Computed values

r²SCANh predicts that Y$_7$RhNb$_8$O$_{32}$ in C2, no. 5 (nonmagnetic calculation) has a density ρ of 5.68 g/cm^3.